DFT results

1. H-covered Si₀.₅Ge₀.₅(100) surface (2×1, 1 H on each dimer atom), etch step (*Si)Ge(OH)3 + H2O(g) + H2O(g) → *SiH + Ge(OH)4(g) + H2O(g) (H2O breaking the last Ge-Si back bond, with a second H2O as the proton's relay; once the site has reacted with 2 H2O), Ge center with bond distances of 1.78, 1.79 and 1.80 Å to O and 2.40 Å to Si before reaction, 2.40 Å bond cleaved, 1.22 nm² simulation cell: RPBE//r2SCAN+rVV10 (remark: not checked against measurements; one random arrangement of the alloy) E(slab with both reactants co-adsorbed) − E(slab) − ΣE(isolated molecules) -0.46 eV
2. amorphous Si3N4 with 4.3 F and 4.3 NH per nm², etch step (*N)SiF3 + HF(g) + HF(g) → *NH + HF(g) + SiF4(g) (HF breaking the last Si-N back bond, with a second HF as the proton's relay; once the site has reacted with 2 HF), at the Si that starts bonded to F at 1.57, F at 1.57, F at 1.58 and N at 1.68 Å, whose 1.68 Å bond breaks, 1.16 nm² cell: RPBE//r2SCAN+rVV10 (remark: not checked against measurements; a proton is already shared or passed in the adsorbed state; one patch of a glass that a learned potential made; one site of one small amorphous model; the reference surface relaxed to a lower form; the surface is metastable, as it has a lower form) E(slab with both reactants co-adsorbed) − E(slab) − ΣE(isolated molecules) -0.58 eV
3. (101)-oriented α-cristobalite SiO₂ with 4.9 single surface silanol groups per square nanometer, etch step (*O)3Si(SH) + HF(g) + H2O(g) → (*O)3SiF + H2O(g) + H2S(g) (HF replacing SH, with H2O as the proton's relay), cell area 1.63 nm²: rev-vdW-DF2//r2SCAN+rVV10 (remark: not checked against measurements) E(slab with both reactants co-adsorbed) − E(slab) − ΣE(isolated molecules) -1.31 eV
4. SH/H-terminated Ge(100)-(2×1), one SH and one H per dimer, with the SH groups all on one side of the row, etch step (*Ge)2(*GeH)Ge(SH) + HF(g) + H2O(g) → (*Ge)2(*GeH)GeF + H2O(g) + H2S(g) (HF replacing SH, with H2O as the proton's relay), site Ge, bonds at the start: S 2.26 Å, Ge 2.45 Å, Ge 2.46 Å, Ge 2.50 Å, 1.28 nm² cell: rev-vdW-DF2//r2SCAN+rVV10 (remark: not checked against measurements) initial-state coadsorption energy E_coads for both molecules (negative values indicate binding) -1.03 eV, overall reaction energy, separated reactants to separated products 0.22 eV, energy of reaction at the most favorable site found, from isolated reactants to desorbed products 0.15 eV, E(adsorbed products) − E(separated reactants) -0.08 eV, energy required to desorb both product molecules into the gas phase 0.30 eV
5. silicon (100)-(2×1) with a single hydrogen on each dimer atom, etch step (*Si)Si(OH)3 + H2O(g) + H2O(g) → *SiH + H2O(g) + Si(OH)4(g) (H2O breaking the last Si-Si back bond, with a second H2O as the proton's relay; once the site has reacted with 2 H2O), 1.18 nm² supercell: ωB97M-V//r2SCAN+rVV10 (remark: not checked against measurements) initial-state coadsorption energy E_coads for both molecules (negative values indicate binding) -0.95 eV, overall reaction energy, separated reactants to separated products -1.09 eV, E(adsorbed products) − E(separated reactants) -1.88 eV, energy required to desorb both product molecules into the gas phase 0.78 eV
6. amorphous Si2N2O with 1.7 NH2, 3.4 OH and 3.4 NH per nm², etch step (*N)(*O)2SiF + HF(g) + NH3(g) → (*N)(*O)SiF2 + *OH + NH3(g) (HF breaking the Si-O back bond, with NH3 as the proton's relay), at the Si that starts bonded to F at 1.59, O at 1.62, O at 1.62 and N at 1.70 Å, whose 1.62 Å bond breaks, 1.18 nm² cell: rev-vdW-DF2//r2SCAN+rVV10 (remark: not checked against measurements; a proton is already shared or passed in the adsorbed state; one patch of a glass that a learned potential made; one site of one small amorphous model; the surface is metastable, as it has a lower form) E(slab with both reactants co-adsorbed) − E(slab) − ΣE(isolated molecules) -1.66 eV